Computed values

With DFT (r2SCAN), we obtain for ZrTiCu (P4/nmm) (remark: metallic, and in good metals electrons carry most of the heat) an electronic thermal conductivity by Wiedemann Franz at 300 K of 20 W/(m K), a bulk over shear modulus of 2.43, a longitudinal sound speed of 5.37 km/s, a transverse sound speed of 2.77 km/s, a mean sound speed of 3.10 km/s, a Debye temperature of 358 K and a minimum lattice thermal conductivity of 0.91 W/(m K).